Computed values

Within r²SCAN-D4//ωB97X-D3(BJ), the gas-phase dissociative ionization e⁻ + TaCl5(PMe3) → TaCl4(PMe3) + Cl⁺ + 2 e⁻ (remark: not checked against measurements) is found to have a 0 K thermochemical limit for the reaction of 16.87 eV.
The etch step (*O)3SiF + CF2(g) → (*O)2SiF-CF2-*O (CF2 inserting into the Si-O back bond) on amorphous SiO2 with 4.1 OH per nm² (at a site with one Si that starts bonded to F at 1.56, O at 1.61, O at 1.62 and O at 1.63 Å, whose 1.61 Å bond breaks, 1.45 nm² cell) was studied in r²SCAN+rVV10 (remark: this method missed its lab check on barriers; one patch of a glass that a learned potential made; one site of one small amorphous model; the surface is metastable, as it has a lower form), where its forward barrier from the adsorbed state equals 0.55 eV, its barrier height relative to the separated reactants equals 0.07 eV and its activation energy of the reverse reaction equals 0.78 eV.
Within r2SCAN, YPtP [P$\bar{6}$m2] is found to have an a-axis length of 4.101 Å and a c of 3.920 Å.
Tricarbonyl(trimethylenemethane)ruthenium adsorbed on a full inhibitor layer of pivalic acid (bound by tBuCOOH + NH2* → C5H9O2* + NH3; 3.4 per nm²), less one molecule per cell, on amorphous Si3N4 with 4.3 NH2 and 4.3 NH per nm² (1.16 nm² cell) was studied in r²SCAN+rVV10 (remark: one patch of a glass that a learned potential made; the slab has a lower form), where its minimum O(molecule)–H(surface) distance equals 2.14 Å, its height of the precursor Ru atom above the topmost heavy atom of the undisturbed layer equals 0.2 Å and its adsorbate net charge from Bader analysis equals -0.01 e.
the N + Au system (two neutral atoms in free space) (lowest electronic state found, head-on collision, by centre-of-mass energy) was studied in scalar-relativistic Hartree-Fock (remark: not checked against measurements), where its distance of closest approach r$_0$ at E = 1 eV equals 1.776 Å, its distance of closest approach r$_0$ at E = 3 eV equals 1.578 Å, its distance of closest approach r$_0$ at E = 10 eV equals 1.348 Å, its distance of closest approach r$_0$ at E = 30 eV equals 1.127 Å, its distance of closest approach r$_0$ at E = 100 eV equals 0.883 Å and its distance of closest approach r$_0$ at E = 300 eV equals 0.679 Å.
Within HSE06 on r²SCAN geometries, a Ga atom (bonded to 4 O; 3.64 Å from the defect) at an O vacancy holding one H (charge +1; as H on metal; the missing O was bonded to 2 In and 2 Zn; nearest metals Zn at 1.7 Å, Zn at 2.0 Å, In at 2.1 Å, In at 3.0 Å and In at 3.5 Å) in a-InGaZnO$_4$ model prepared by cooling at 270 K/ps (remark: such values missed their lab check; a learned potential made the glass) is found to have a gallium-71 quadrupolar coupling C_Q of 10.7 MHz.
Within PBEsol on rescaled r²SCAN geometries, a freestanding [100]-oriented nanowire, 1.64 nm in diameter, of tantalum monoarsenide [I4$_1$md] (42 atoms per repeat, as Ta21As21, 300 K, current along the wire) (remark: not checked against measurements; partly reconstructed from the ideal cut; functionals differ widely on its moments; its moments gain little, and may vanish with more k-points; the k-mesh may miscount a channel) is found to have a ballistic conductance at E − E$_F$ = -0.2 eV of 4.89 G₀, a ballistic conductance at E − E$_F$ = -0.1 eV of 4.37 G₀, a ballistic conductance at E − E$_F$ = +0.1 eV of 4.46 G₀ and a ballistic conductance at E − E$_F$ = +0.2 eV of 4.64 G₀.
The reaction Al(OCH3)* + CH3OH(g) → Al(OCH3)2* + H* (on O) at a top Al atom (originally bonded to 3 O) on bare alpha-Al$_2$O$_3$(0001) (1.37 nm² cell) was studied in rev-vdW-DF2//r²SCAN+rVV10 (remark: not checked against measurements), where its ΔE of ligand uptake equals -2.32 eV.